Calculations on Cp adsorbed on Ru/Si-terminated CsCl-type RuSi(110) with optB88-vdW//rev-vdW-DF2 (remark: the same calculation in rev-vdW-DF2 missed its lab check) yield a formation energy (against CH4(g) and H2(g)) of 5.18 eV.
Calculations on polar o-HfO<sub>2</sub> with 6.25% of the cations replaced by Be and 3.12% of the O sites left vacant as compensation (stress-free, one quasi-random Hf30Be2O62 cell) with DFT-LDA (remark: not checked against measurements) yield a Hill bulk modulus of 217 GPa and a Hill shear modulus of 100 GPa.
Calculations on an In atom (bonded to 5 O and 1 H; to 5 O without the defect; 2.14 Å from the defect) at interstitial H (charge -1; as H on metal; nearest metals Ga at 1.6 Å, In at 2.1 Å, Ga at 2.9 Å, Ga at 3.3 Å and Ga at 3.7 Å) in amorphous indium gallium zinc oxide with an atomic ratio of In:Ga:Zn = 2:1:1 with r2SCAN meta-GGA (remark: not checked against measurements; a learned potential made the glass; usually not the lowest form at this charge; includes a lasting rearrangement of the glass; without the cell's charged background, about 0.2 eV higher per unit of positive charge; with the core hole its sign may differ) yield an initial-state In 1s binding-energy shift (relative to its element's mean in the defect-free film) of 0.27 eV and an initial-state In 1s binding-energy shift (relative to the same atom without the defect) of -0.04 eV.
Calculations on the gas-phase protolysis Si(CH3)3(N(CH3)2) + CH3OH → Si(CH3)2(N(CH3)2)(OCH3) + CH4 with ωB97M-V//ωB97X-D3(BJ) (remark: this method missed its lab check on activation energies) yield an activation enthalpy at 298 K (from separated reactants, singlet path) of 172.0 kJ/mol.
With TASK, we obtain for hydrogen interstitial close to the amorphous HfO<sub>2</sub>/amorphous InGaZn<sub>4</sub>O<sub>7</sub> interface (3.9 Å into the amorphous InGaZn4O7 from interface 2, bonded to 1 O at charge +1, bonded to 2 Zn at charge -1) (remark: one site in one model; shallow levels aren't counted) a stable charge across the gap of amorphous InGaZn4O7 of 1 e.
Calculations on Nb(CH<sub>3</sub>)<sub>3</sub>Cl<sub>2</sub> adspecies on the Si termination of NbSi<sub>2</sub>(10-12) with optB88-vdW//rev-vdW-DF2 (remark: the same calculation in rev-vdW-DF2 missed its lab check on binding energies) yield a harmonic free energy of adsorption at 10 Pa (200 °C) of 0.18 eV, a harmonic free energy of adsorption at 10 Pa (300 °C) of 0.53 eV and a harmonic free energy of adsorption at 10 Pa (400 °C) of 0.88 eV.
Calculations on the reaction CH2C(O)CHC(CH2)O* → CH2CCHC(CH2)O* + O* on Mo(111) with optB88-vdW//rev-vdW-DF2 (remark: the same calculation in rev-vdW-DF2 missed its lab check) yield an activation barrier from the adsorbed reactant of 0.75 eV.
Calculations on a substrate-free ZrO<sub>2</sub> film 12 cation layers thick, cut parallel to the (110) plane of the tetragonal P42/nmc crystal (indexed on a 3.6 × 3.6 × 5.2 Å cell, bare) with one-shot HSE06 on r2SCAN+rVV10 orbitals and geometries (remark: not checked against measurements; it may have no barrier to the lower form; only metastable; the k-mesh can miss a band edge) yield an electron affinity (from the bulk band edge, mean of both faces) of 2.98 eV.
With PBEsol on r2SCAN+rVV10 geometries, we obtain for a P4mm BaTiO<sub>3</sub>(001) ferroelectric capacitor with SrO-terminated SrRuO<sub>3</sub>(001) top and bottom electrodes in short circuit (13 cation planes thick, ending in TiO2, cubic perovskite SrRuO3 strained to fit the film, abrupt single-domain model) (remark: the same calculation in HSE06 missed its lab check; a band edge may be pinned at the Fermi level) an electron barrier (interface that the polarization points away from) of 0.76 eV, an electron barrier (interface that the polarization points toward) of 0.26 eV, a hole barrier (interface that the polarization points away from) of 1.04 eV and a hole barrier (interface that the polarization points toward) of 1.53 eV.
With r2SCAN meta-GGA, we obtain for H<sub>i</sub>–Ga<sub>Hf</sub> in HfZrO<sub>4</sub> in Pc, #7 (polar orthorhombic phase, Hf and Zr in alternate (001) planes, charge -2, atom: O with 1 Ga at 1.97 Å, 2 Zr at 2.16 to 2.58 Å and 1 Hf at 2.28 Å, 2.0 Å from the defect) a Bader charge of O (ground state) of -1.32 e and a change in the Bader charge of O (from the perfect crystal) of 0.01 e.
Calculations on the reaction SiH2* → SiH* + H* (decomposition of an adsorbed fragment; the group's H moves to a surface Si atom that is bonded to its site) bridging neighbouring atoms of two dimers in one row (Si and Si) on otherwise clean Si(001)-2×1 at ε∥ = −1.5% (2.29 nm² cell) with RPBE//r2SCAN+rVV10 (remark: not checked against measurements) yield a reaction energy (to the product, at the best site found) of -0.44 eV.
Calculations on the reaction Al(HCOO)* + 2 F* → AlF2(HCOO)(g) at the added Al atom (originally bonded to 5 F) on α-AlF3(01-12) with one added AlF3 unit (1.92 nm² cell) with rev-vdW-DF2//r2SCAN+rVV10 (remark: not checked against measurements; a state may be metastable) yield a desorption energy of the etch product of 2.79 eV.